Calculated properties

| Compound | Symmetry | Case | Method | Result |
|---|---|---|---|---|
| Ir<sub>2</sub>SnGe | Pmmn | 193Ir Mössbauer parameters | r²SCAN | quadrupole splitting (Ir) -3.90 mm/s; field gradient Vzz (Ir) -25.1 ×10²¹ V/m²; field gradient's asymmetry (Ir) 0.25 |
| Ba8SbP4 | F-43m | - | r2SCAN+rVV10 | formation energy -1.11 eV per atom |
| NbNi<sub>3</sub>Pt<sub>4</sub> | I4/mmm | - | r2SCAN+SOC | magnetic anisotropy constant 0.73 MJ/m³; magnetic anisotropy energy 0.25 meV per magnetic atom |
| CaCuSi | P-6m2 | - | r²SCAN | daylight through a 10 nm film 31 % |